Formula & System & Method & Remark & Result \\
\hline
Si$_{40}$C$_{44}$H$_{60}$ model of a-SiC:H at 42 at% H & reaction Si-C + H2 → Si-H + H-C of one molecule with one Si-C bond, attack on Si (linked to 1 H, 3 C) with C leaving (linked to 2 H, 2 Si, at 108°/111°/112° to the breaking bond), for one representative linkage of 1.88 Å & r2SCAN+rVV10 & the glass is a bond-switching model & zero-point energy correction to the pre-reaction complex energy (relative to the free gas and the empty glass) 0.10 eV; ZPE correction to ΔE$_{rxn}$ (relative to the separated gas molecule and glass) 0.25 eV \\
low-k organosilicate glass (SiCOH) with a 1:3 CH3:Si ratio (Si$_{30}$C$_{10}$O$_{55}$H$_{30}$ supercell) & reaction Si-O + H2O → Si-OH + H-O of one molecule with one Si-O bond, breaking one 1.62 Å bond, chosen for its low saddle-point energy, between an attacked Si with 4 O ligands and a leaving O linking 2 Si at an angle of 122° & r2SCAN+rVV10 & the glass is a bond-switching model & zero-point energy correction to the pre-reaction complex energy (relative to the free gas and the empty glass) 0.06 eV; zero-point energy correction to the transition-state energy relative to the free gas and the empty glass -0.01 eV; ZPE correction to ΔE$_{rxn}$ (relative to the separated gas molecule and glass) 0.10 eV \\
porous OSG (SiCOH) network of composition Si$_{27}$C$_{18}$O$_{45}$H$_{54}$ with three Si atoms for every two methyl groups & reaction Si-CH3 + H2 → Si-H + CH4 of one molecule with one Si-CH3 bond, for one 1.84 Å Si–C bond selected for low transition-state energy, attacked Si coordinated by 3 O and 1 C, leaving C by 3 H and 1 Si, at 110°, 111° and 111° to the breaking bond & r2SCAN+rVV10 & the glass is a bond-switching model & zero-point energy correction to the pre-reaction complex energy (relative to the free gas and the empty glass) 0.02 eV; ZPE correction to the reaction energy (relative to the free gas and the empty glass, by-product removed to the gas phase) 0.19 eV \\
amorphous-phase Y$_{2}$Si$_{2}$O$_{7}$ & reaction Si-O + H2O → Si-OH + H-O of one molecule with one Si-O bond, one site selected for a low-lying product, d(Si–O) = 1.7 Å, attacked Si with 4 O neighbors, leaving O with 2 Si and 1 Y, ∠ at O = 128° and 139° from this bond & r2SCAN+rVV10 & a learned potential made the glass; other bonds change too & zero-point energy correction to the pre-reaction complex energy (relative to the free gas and the empty glass) 0.11 eV; ZPE correction to ΔE$_{rxn}$ (relative to the separated gas molecule and glass) 0.12 eV \\
hydrogenated amorphous silicon carbonitride (SiCN:H) with 39% H (modelled as Si36N22C28H54) & reaction Si-N + H2O → Si-OH + H-N of one molecule with one Si-N bond, at one 1.77 Å bond picked as typical, with the attacked Si bonded to 1 N and 3 C, and the leaving N to 3 Si at angles of 113° and 119° to the bond & r2SCAN+rVV10 & the glass is a bond-switching model & zero-point energy correction to the pre-reaction complex energy (relative to the free gas and the empty glass) 0.05 eV; zero-point energy correction to the transition-state energy relative to the free gas and the empty glass -0.04 eV; ZPE correction to ΔE$_{rxn}$ (relative to the separated gas molecule and glass) 0.12 eV \\
amorphous Zn2SiO4 & reaction Si-O + H2O → Si-OH + H-O of one molecule with one Si-O bond, at one 1.65 Å bond picked as typical, with the attacked Si bonded to 4 O, and the leaving O to 1 Si and 2 Zn at angles of 117° and 134° to the bond & r2SCAN+rVV10 & a learned potential made the glass; other bonds change too & zero-point energy correction to the pre-reaction complex energy (relative to the free gas and the empty glass) 0.10 eV; ZPE correction to ΔE$_{rxn}$ (relative to the separated gas molecule and glass) 0.10 eV \\
amorphous Si$_{52}$N$_{56}$H$_{16}$ (a model of Si-rich SiN:H at 13 at.% H concentration) & reaction Si-N + NH3 → Si-NH2 + H-N of one molecule with one Si-N bond, for one typical Si–N bond of length 1.71 Å, Si bound to 1 H and 3 N, departing N bound to 3 Si, Si–N–Si angles of 115° and 118° to this bond & r2SCAN+rVV10 & the glass is a bond-switching model; other bonds change too; includes a lasting rearrangement of the glass & zero-point energy correction to the pre-reaction complex energy (relative to the free gas and the empty glass) 0.17 eV \\
amorphous SiO2 & reaction Si-O + CH3OH → Si-OCH3 + H-O of one molecule with one Si-O bond, at one 1.64 Å bond picked for a low transition state, with the attacked Si bonded to 4 O, and the leaving O to 2 Si at an angle of 128° to the bond & r2SCAN+rVV10 & a learned potential made the glass & zero-point energy correction to the pre-reaction complex energy (relative to the free gas and the empty glass) 0.08 eV; zero-point energy correction to the transition-state energy relative to the free gas and the empty glass -0.02 eV; ZPE correction to ΔE$_{rxn}$ (relative to the separated gas molecule and glass) 0.07 eV \\
amorphous Si$_{40}$O$_{40}$N$_{18}$C$_{10}$H$_{14}$ cell representing SiOCN with 11 at.% H & reaction Si-N + NH3 → Si-NH2 + H-N of one molecule with one Si-N bond, single representative site, bond length 1.77 Å, nearest neighbors 1 O, 2 N and 1 C for the attacked Si and 3 Si for the leaving N, Si–N–Si angles of 107° and 122° with the breaking bond & r2SCAN+rVV10 & the glass is a bond-switching model; other bonds change too & zero-point energy correction to the pre-reaction complex energy (relative to the free gas and the empty glass) 0.19 eV; ZPE correction to ΔE$_{rxn}$ (relative to the separated gas molecule and glass) 0.17 eV \\
amorphous SiOₓ with x = 1.5 (modelled as Si44O66) & reaction Si-Si + H2O → Si-OH + H-Si of one molecule with one Si-Si bond, at one 2.33 Å bond picked as typical, with the attacked Si bonded to 3 O and 1 Si, and the leaving Si to 1 O and 3 Si at angles of 104°, 108° and 114° to the bond & r2SCAN+rVV10 & the glass is a bond-switching model & zero-point energy correction to the pre-reaction complex energy (relative to the free gas and the empty glass) 0.10 eV; ZPE correction to ΔE$_{rxn}$ (relative to the separated gas molecule and glass) 0.05 eV \\
amorphous-phase Al$_{2}$O$_{3}$ & reaction Al-O + HBr → Al-Br + H-O of one molecule with one Al-O bond, attack on Al bonded to 4 O, cleaving one typical 1.74 Å bond to O that links 3 Al, at 114° and 116° to that bond & r2SCAN+rVV10 & a learned potential made the glass; other bonds change too & zero-point energy correction to the pre-reaction complex energy (relative to the free gas and the empty glass) 0.09 eV \\
a-SiN:H with 20 at.% H (Si$_{44}$N$_{62}$H$_{26}$ model) & reaction Si-H + NH3 → Si-NH2 + H2 of one molecule with one Si-H bond, single 1.48 Å bond chosen as typical, d(Si–H) = 1.48 Å and d(Si–N) = 1.71, 1.75, 1.75 Å at the attacked Si, leaving H coordinated to 1 Si & r2SCAN+rVV10 & the glass is a bond-switching model & zero-point energy correction to the pre-reaction complex energy (relative to the free gas and the empty glass) 0.11 eV; ZPE correction to the reaction energy (relative to the free gas and the empty glass, by-product removed to the gas phase) -0.15 eV \\
Si$_{46}$N$_{32}$C$_{26}$H$_{28}$ model of a-SiCN:H at 21 at% H & reaction Si-C + H2O → Si-OH + H-C of one molecule with one Si-C bond, attack on Si bonded to 2 N and 2 C, cleaving one typical 1.9 Å bond to C that carries 2 H and 2 Si, at 107°, 110° and 112° to that bond & r2SCAN+rVV10 & the glass is a bond-switching model; other bonds change too; this glass's gap and easiest reactions may be those of defects & zero-point energy correction to the pre-reaction complex energy (relative to the free gas and the empty glass) 0.12 eV \\
organosilicate glass (SiCOH) with CH2 as a quarter of its bridges (modelled as Si32C16O48H32) & reaction Si-C + NH3 → Si-NH2 + H-C of one molecule with one Si-C bond, at one 1.85 Å bond picked as typical, with the attacked Si bonded to 2 O and 2 C, and the leaving C to 2 H and 2 Si at angles of 110°, 110° and 111° to the bond & r2SCAN+rVV10 & the glass is a bond-switching model & zero-point energy correction to the pre-reaction complex energy (relative to the free gas and the empty glass) 0.04 eV; zero-point energy correction to the transition-state energy relative to the free gas and the empty glass -0.03 eV; ZPE correction to ΔE$_{rxn}$ (relative to the separated gas molecule and glass) 0.08 eV \\
amorphous HfO2 & reaction Hf-O + NH3 → Hf-NH2 + H-O of one molecule with one Hf-O bond, at one 2.04 Å bond picked as typical, with the attacked Hf bonded to 6 O, and the leaving O to 3 Hf at angles of 103° and 140° to the bond & r2SCAN+rVV10 & a learned potential made the glass; other bonds change too; counted from a lower form of the glass & zero-point energy correction to the pre-reaction complex energy (relative to the free gas and the empty glass) 0.10 eV \\
amorphous-phase Si$_{4}$O$_{5}$N$_{2}$ & reaction Si-N + HF → Si-F + H-N of one molecule with one Si-N bond, for one 1.84 Å bond chosen to give a low-energy product, with 3 O plus 1 N around the Si under attack and 3 Si around the leaving N, at 110° and 142° to the bond & r2SCAN+rVV10 & a learned potential made the glass & zero-point energy correction to the pre-reaction complex energy (relative to the free gas and the empty glass) 0.08 eV; ZPE correction to ΔE$_{rxn}$ (relative to the separated gas molecule and glass) 0.15 eV \\
amorphous silicon oxyfluoride (SiOF) whose F atomic fraction is 7% (represented by Si$_{36}$F$_{8}$O$_{68}$) & reaction Si-F + HF → Si-F + HF of one molecule with one Si-F bond, single 1.58 Å bond chosen as typical, d(Si–F) = 1.58 Å and d(Si–O) = 1.60, 1.61, 1.61 Å at the attacked Si, leaving F coordinated to 1 Si & r2SCAN+rVV10 & the glass is a bond-switching model & zero-point energy correction to the pre-reaction complex energy (relative to the free gas and the empty glass) 0.05 eV; zero-point energy correction to the transition-state energy relative to the free gas and the empty glass 0.00 eV \\
Si$_{28}$B$_{6}$P$_{4}$O$_{75}$ glass (a borophosphosilicate with Si, B and P in the atomic proportions 14:3:2) & reaction B-O + HF → B-F + H-O of one molecule with one B-O bond, one bond selected for low product energy, r = 1.35 Å, CN(attacked B) = 3 O, CN(leaving O) = 1 B + 1 Si, angle at the leaving atom 134° & r2SCAN+rVV10 & the glass is a bond-switching model & zero-point energy correction to the pre-reaction complex energy (relative to the free gas and the empty glass) 0.07 eV \\
a-BN with sp² hybridization & reaction B-N + NH3 → B-NH2 + H-N of one molecule with one B-N bond, attack on B bonded to 3 N, cleaving one typical 1.47 Å bond to N that links 3 B, at 110° and 122° to that bond & r2SCAN+rVV10 & the glass is a bond-switching model; other bonds change too & zero-point energy correction to the pre-reaction complex energy (relative to the free gas and the empty glass) 0.16 eV \\
amorphous-phase Si$_{2}$N$_{2}$O & reaction Si-O + HCl → Si-Cl + H-O of one molecule with one Si-O bond, attack on Si bonded to 3 O and 1 N, cleaving one typical 1.6 Å bond to O that bridges 2 Si at 145° & r2SCAN+rVV10 & a learned potential made the glass & zero-point energy correction to the pre-reaction complex energy (relative to the free gas and the empty glass) 0.11 eV \\
amorphous Si$_{28}$B$_{24}$N$_{54}$C$_{8}$H$_{10}$ cell representing SiBCN with 8 at.% H & reaction Si-C + NH3 → Si-NH2 + H-C of one molecule with one Si-C bond, attack on Si bonded to 2 N and 2 C, cleaving one typical 1.81 Å bond to C that carries 2 B and 2 Si, at 81°, 104° and 132° to that bond & r2SCAN+rVV10 & the glass is a bond-switching model; this glass's gap and easiest reactions may be those of defects & zero-point energy correction to the pre-reaction complex energy (relative to the free gas and the empty glass) 0.06 eV \\
amorphous-phase Si$_{3}$N$_{4}$ & reaction Si-N + NH3 → Si-NH2 + H-N of one molecule with one Si-N bond, one bond selected for low E$_{TS}$, r = 1.8 Å, CN(attacked Si) = 4 N, CN(leaving N) = 3 Si, θ(Si–N–Si) = 114° and 115° relative to the bond & r2SCAN+rVV10 & a learned potential made the glass; other bonds change too & zero-point energy correction to the pre-reaction complex energy (relative to the free gas and the empty glass) 0.13 eV \\
SiOₓ glass (x = 1.75, simulated as Si$_{40}$O$_{70}$) & reaction Si-Si + HF → Si-F + H-Si of one molecule with one Si-Si bond, reaction at one typical bond 2.32 Å long, with 3 O and 1 Si around the attacked silicon and 2 O and 2 Si around the outgoing one, whose remaining bonds lie 106°, 106° and 117° from the reacting bond & r2SCAN+rVV10 & the glass is a bond-switching model & zero-point energy correction to the pre-reaction complex energy (relative to the free gas and the empty glass) 0.08 eV; ZPE correction to ΔE$_{rxn}$ (relative to the separated gas molecule and glass) 0.08 eV \\
glassy phosphosilicate network of composition Si$_{32}$P$_{4}$O$_{74}$ with 0.125 P atoms per Si & reaction P-O + NH3 → P-NH2 + H-O of one molecule with one P-O bond, for cleavage of one typical 1.55 Å bond between the P under attack (bound to 4 O) and the departing O (bound to 1 P and 1 Si, bond angle 147°) & r2SCAN+rVV10 & the glass is a bond-switching model & zero-point energy correction to the pre-reaction complex energy (relative to the free gas and the empty glass) 0.10 eV; zero-point energy correction to the transition-state energy relative to the free gas and the empty glass 0.08 eV; ZPE correction to ΔE$_{rxn}$ (relative to the separated gas molecule and glass) 0.12 eV \\
OSG (SiCOH) with one methyl group per Si atom (modeled as Si$_{22}$C$_{22}$O$_{33}$H$_{66}$) & reaction Si-O + NH3 → Si-NH2 + H-O of one molecule with one Si-O bond, local geometry of one site picked for low-energy transition and final states: 1.65 Å bond from the attacked Si (3 O and 1 C ligands) to the leaving O (bound to 2 Si, 128° apart) & r2SCAN+rVV10 & the glass is a bond-switching model & zero-point energy correction to the pre-reaction complex energy (relative to the free gas and the empty glass) 0.06 eV; zero-point energy correction to the transition-state energy relative to the free gas and the empty glass 0.08 eV; ZPE correction to ΔE$_{rxn}$ (relative to the separated gas molecule and glass) 0.08 eV \\
hydrogenated amorphous carbon (a-C:H) with 36% H (modelled as C96H54) & reaction C=C + H2O → C(OH)-CH of one molecule with one C=C bond, at one 1.34 Å bond picked as typical, with the attacked C bonded to 1 H and 2 C, and the double bond's other C to 1 H and 2 C at angles of 119° and 121° to the bond & r2SCAN+rVV10 & the glass is a bond-switching model & zero-point energy correction to the pre-reaction complex energy (relative to the free gas and the empty glass) 0.09 eV; zero-point energy correction to the transition-state energy relative to the free gas and the empty glass -0.02 eV; ZPE correction to ΔE$_{rxn}$ (relative to the separated gas molecule and glass) 0.21 eV \\
SiO$_{2}$ glass with six Si atoms per OH group (represented by Si$_{36}$O$_{75}$H$_{6}$) & reaction Si-O + H2O → Si-OH + H-O of one molecule with one Si-O bond, single typical site: bond length 1.62 Å, Si under attack with 4 O neighbors, departing O with 2 Si neighbors and a bond angle of 142° & r2SCAN+rVV10 & the glass is a bond-switching model & zero-point energy correction to the pre-reaction complex energy (relative to the free gas and the empty glass) 0.10 eV; zero-point energy correction to the transition-state energy relative to the free gas and the empty glass 0.00 eV; ZPE correction to ΔE$_{rxn}$ (relative to the separated gas molecule and glass) 0.11 eV \\